DFT results

SiCl4 on an amorphous SiO2 surface with an Si-CH3 density of 4.1 nm⁻², non-dissociative adsorption, θ = 0.69 nm⁻² / ωB97M-V//r2SCAN+rVV10 (remark: not checked against measurements; one small patch, and a learned potential made the glass; at best metastable, as a reacted form is lower in r2SCAN+rVV10) / binding energy to the surface (negative if bound): -0.46 eV
SbBr3 adsorbed on hydroxylated α-Al2O3(0001), with 15.3 bridging OH per nm², coverage 0.73 per nm², intact / r2SCAN+rVV10 (remark: not checked against measurements) / binding energy to the surface (negative if bound): -1.31 eV